DFT results

crystal & symmetry & system & method & remark & result \\
\hline
a free-standing (011) film of 8 cation layers cut from monoclinic (P21/c) HfO2 & - & with 3 HCl taken up on each face per 37 Å² cell & r2SCAN+rVV10 & not checked against measurements & mean net Bader charge of OH bridging 2 cations at the surface -0.66 e; average bond length of surface OH bridging 3 metal atoms 2.27 Å; mean net Bader charge of OH bridging 3 cations at the surface -0.70 e \\
zinc selenide & F-43m & (110) surface, outermost Se atom of a relaxed 1×1 slab, Zn–Se-terminated on both sides, thickness 18.0 Å, interlayer spacing 2.00 Å at the cleavage plane & DFT-r2SCAN & - & outward displacement from the ideal bulk position 0.16 Å; lateral displacement relative to the bulk-terminated position 0.10 Å; Bader charge -0.75 e; shortest Se-Zn interatomic distance 2.383 Å \\
Al6/Ta(110) & - & unreacted with the surface & RPBE & the same calculation in r2SCAN+rVV10 missed its lab check & energy of the heaped or upright form less the flat-lying form 0.21 eV \\
free pair of neutral hydrogen and bismuth atoms & - & for the lowest-energy unrestricted determinant found & scalar-relativistic r2SCAN & - & ⟨S^2⟩ at 1.3 Å separation 2.01; ⟨S^2⟩ at 1.4 Å separation 2.01; ⟨S^2⟩ at 1.5 Å separation 2.01 \\
gaseous MoEtCl & - & name: chloro(ethyl)molybdenum & ωB97M-V without VV10//ωB97X-D3(BJ) & - & dipole moment μ 4.73 D \\
wurtzite AlN alloyed with Zn and Hf at 16.7% and 16.7% of the cation sites, respectively & - & (0001) film, +1% epitaxial strain, one Al₃₂Zn₈Hf₈N₄₈ SQS supercell & DFT-r2SCAN & the same calculation in r2SCAN+rVV10 missed its lab check & piezoelectric coupling coefficient kt^2 15.6 % \\
amorphous In-Ga-Zn oxide (In:Ga:Zn = 1:3:6) & - & Zn atom (neighbours O at 1.88, 1.91, 1.95 and 2.32 Å; nearest metal Ga at 2.95 Å; 4.86 Å from the defect) at an O vacancy holding one H (charge 0; as H on metal; the missing O was bonded to 1 Ga and 3 Zn; nearest metals Ga at 1.8 Å, Zn at 2.0 Å, Zn at 2.0 Å, Zn at 2.6 Å and In at 3.3 Å) & DFT-r2SCAN & a learned potential made the glass; this form is never the stable one in HSE06 & integrated s spin density within the atom's PAW sphere 0.002 electrons; atomic p spin population (PAW sphere) 0.001 electrons; d-projected spin population within the atomic PAW sphere 0.000 electrons \\
bare (0001) face of ruthenium & - & reaction SiH2(NEt2)2 → SiH(NEt2)2* + H* (SiH2(NEt2)2 = bis(diethylamino)silane) at a full inhibitor layer of aniline (bound by aniline → C6H6N* + ½ H2; 1.9 per nm²), less one molecule per cell,, 1.57 nm² surface unit cell & optB88-vdW//r2SCAN+rVV10 & not checked against measurements; from a constrained structure, not a true saddle & apparent barrier (transition state vs. separated reactants) -3.22 eV \\
OH- and NH-terminated β-Si₃N₄(0001) (6.0 OH/nm², 6.0 NH/nm²) & - & ethanol adsorbed, 1.50 nm² supercell, gas pressure 10 Pa & transition-state theory on HSE06-D3(BJ)//r2SCAN+rVV10 & not checked against measurements; the slab has a lower form & base-10 logarithm of the equilibrium fractional coverage of the intact adsorbate at 250 °C, without reactions -6.0 \\
the aqueous cleavage of the Si-Si bond of Si(OH)-Si at a corner of a ten-atom cage cut from silicon and capped with H, as on a (111) face (a cluster model of silicon) by OH⁻ & - & 3 further explicit waters, etchant at 1 mol/L, direct path with no adduct & ωB97M-V/C-PCM//B3LYP-D4 & this method missed its lab check; the change with temperature is unreliable; a lower path may exist & log10 k (Eyring, per bond, k in s⁻¹, 80 °C, 1 M etchant) 0.3 \\
amorphous InGaZnO₄ surface bearing 6.9 OH groups per nm² & - & HfCl4 adsorbed, 1.16 nm² surface unit cell & r2SCAN+rVV10 & not checked against measurements; includes a rearrangement of the surface; one patch of a glass that a learned potential made; the adsorbed molecule has a nearly broken bond; the slab has a lower form & molecular ΔE_ads (negative for binding) -3.34 eV \\
F at an interstitial site in amorphous In-Ga-Zn oxide (In:Ga:Zn = 1:2:1 at. ratio) & - & at a site where it rests at charge -1 as a fluoride ion, with F bonded to Ga at 1.81 Å, Fermi level at the conduction band minimum, against ½F2 & DFT-r2SCAN & a learned potential made the glass; not checked against measurements; one site in one model & charged-state formation energy (q = -1) -3.32 eV \\
amorphous SiO₂ slab bearing 4.1 OH per square nanometer of surface & - & loss peak (mostly the O-H stretch of OH bonded to Si; the lower in wavenumber of 2 such) in the infrared difference spectrum (after less before, reacting groups only, field normal to the surface, 20 cm-1 line width) of the step O-H* + SiCl4 → O-SiCl3* + HCl, 1.5 nm² supercell & r2SCAN+rVV10 & such values missed their lab check in r2SCAN+rVV10; one small patch, and a learned potential made the glass; the product may have lower forms & ν̃_harm 3832 cm⁻¹ \\
monoclinic (P21/c) ZrO2 with Ba on 6.25% of the cation sites and compensating vacancies on 3.12% of the O sites & - & clamped to the polar phase's (111) plane at -2% biaxial strain, in its own lowest orientation, one quasi-random Zr30Ba2O62 cell & DFT-r2SCAN & not checked against measurements & smallest pseudocubic lattice constant 5.162 Å; second-longest pseudocubic lattice parameter 5.166 Å; long-axis lattice parameter of the pseudocubic cell 5.400 Å \\
gaseous GaH2(OSiMe3)⁺ & - & doublet, cation of: dihydrido(trimethylsiloxo)gallium & ωB97X-D3(BJ) & - & net atomic charge of gallium in the Hirshfeld scheme 0.62 e; net Hirshfeld charge on each monatomic H ligand of the central Ga -0.08 e; Hirshfeld charge on the trimethylsiloxo ligand 0.54 e; Ga Hirshfeld spin population 0.00; Hirshfeld spin population of each monatomic H ligand on the central Ga 0; Hirshfeld spin population on the trimethylsiloxo ligand 0.99 \\
adsorbate-free Al (111) facet & - & surface Al atom (bonded to 9 Al, and to B of the adsorbate; 0.2 Å above the adsorbate-free surface's top heavy atom) beside intact adsorbed BCl3, surface coverage 0.91 nm⁻² & r2SCAN on r2SCAN+rVV10 geometries & - & Al Bader charge (ground state) 0.71 e; net Bader charge of the core-ionized aluminum atom, core-hole charge included -0.83 e \\
the gas-phase reaction TaPhF4 → TaF4 + Ph & - & - & a collision-limit estimate on PBE0-D3(BJ) & not checked against measurements & log10 of an upper bound on the high-pressure rate constant in s⁻¹ at 200 °C -16.4; log10 of an upper bound on the high-pressure rate constant in s⁻¹ at 300 °C -10.1; log10 of an upper bound on the high-pressure rate constant in s⁻¹ at 400 °C -5.7 \\
bare CoSi2(111), ending in a Si-Co-Si trilayer & - & intact adsorbed MeNH2, coverage 0.91 per nm² & r2SCAN on r2SCAN+rVV10 geometries & - & post-adsorption work function φ 4.11 eV \\
gas-phase ligand-exchange reaction Nb(CH₃)₃Cl₂ + AlH₃ → NbH(CH₃)₂Cl₂ + AlH₂(CH₃) & - & - & ωB97X-D3(BJ) & - & first reactant's reacting Nb–C bond length 2.13 Å; Nb-C Mayer BO (reacting bond, reactant 1) 1.13; Hirshfeld charge q_Nb in reactant 1 0.79 e; second reactant's reacting Al–H bond length 1.59 Å; second-reactant Mayer bond order for the Al–H bond that undergoes reaction 0.95; Hirshfeld atomic charge q(Al) in the second reactant 0.49 e \\
an isolated pair of neutral Ar and Tc atoms & - & lowest electronic state found, relative to the separate atoms & scalar-relativistic MP2 & not checked against measurements & interaction energy ΔE_int at 0.7 Å 496.1 eV; interaction energy ΔE_int at 0.8 Å 306.7 eV; interaction energy ΔE_int at 0.9 Å 187.7 eV; interaction energy ΔE_int at 1 Å 118.4 eV; interaction energy ΔE_int at 1.1 Å 76.72 eV; interaction energy ΔE_int at 1.2 Å 51.13 eV \\
bare (110) face of tungsten & - & reaction Hf(NEtMe)4 → Hf(NEtMe)3* + NEtMe* (Hf(NEtMe)4 = tetrakis(ethylmethylamido)hafnium) at a full inhibitor layer of acetic acid (bound by AcOH → C2H3O2* + ½ H2; 7.4 per nm²), less one molecule per cell,, 1.48 nm² supercell, gas pressure 10 Pa & transition-state theory on optB88-vdW//r2SCAN+rVV10 & not checked against measurements; from a constrained structure, not a true saddle; the final products' energy is unknown; the inhibitors move aside, over an unknown barrier; with estimated vibrations & log10 of net reaction events per site per second at 150 °C, disregarding competing reactions -59.6; log10 of net reaction events per site per second at 250 °C, disregarding competing reactions -49.6; log10 of net reaction events per site per second at 350 °C, disregarding competing reactions -42.7 \\
amorphous HfSiO4 & - & one Ne atom, at one cell's bottleneck, in a ring of 2 Hf, 3 Si and 5 O atoms, centred 2.26 Å from the nearest atom of the undisturbed glass, closest contact Ne to O 2.47 Å & PBE0-D3(BJ) on r2SCAN+rVV10 geometries & not checked against measurements; a learned potential made the glass; the top is approximate, as no saddle converged & permeation barrier (highest point on the lowest-barrier path through the glass, relative to the free gas) 0.56 eV; migration barrier from the lowest-energy site to the highest saddle point on the most favorable path through the glass 0.67 eV \\
gas-phase oxidative addition RhCp(CO) + CH3OH → RhH(CH3O)Cp(CO) & - & - & transition-state theory with Eckart tunneling on PW6B95-D3(BJ)//ωB97X-D3(BJ) & the same calculation in ωB97M-V missed its lab check on rates; may be far slower at low pressure & log10 of the high-pressure-limit rate constant (cm³ molecule⁻¹ s⁻¹) at 100 °C -17.0; log10 of the high-pressure-limit rate constant (cm³ molecule⁻¹ s⁻¹) at 200 °C -16.6; log10 of the high-pressure-limit rate constant (cm³ molecule⁻¹ s⁻¹) at 300 °C -16.3; log10 of the high-pressure-limit rate constant (cm³ molecule⁻¹ s⁻¹) at 400 °C -16.1 \\
lone bismuth atom on a free-standing one-layer 1T-SnS₂ membrane with one missing S atom in the top face & - & - & RPBE on r2SCAN+rVV10 geometries & the same calculation in r2SCAN+rVV10 missed its lab check; may not be converged & saddle-point energy for permeation relative to the free atom 0.67 eV; transition-state energy of through-layer migration, adatom on the pristine layer as reference 1.12 eV \\